DFT results

formula & symmetry & system & functional & remark & result \\
\hline
Ru2CoCu & P-6m2 & - & GGA-PBEsol & - & polycrystalline longitudinal sound velocity 6.060 km/s; shear sound speed (polycrystalline) 3.131 km/s; Debye temperature from elastic constants 452.6 K \\
orthorhombic AuScBaTe₃ & #63 & (1 1 0) slab, d_slab = 12.5 Å & BEEF-vdW & doubtful: it includes the strain energy of another functional's geometry & surface formation energy 0.32 J/m² \\
monoclinic Mo₂TiWSe₈ & #8 & - & r2SCAN+D3(BJ) & - & average DOS within approximately ±0.4 eV of the Fermi level 0.323 states/eV per atom \\
monoclinic ZnPdLa₂ & #11 & - & r2SCAN+SOC & - & average DOS within approximately ±0.2 eV of the Fermi level 0.833 states/eV per atom \\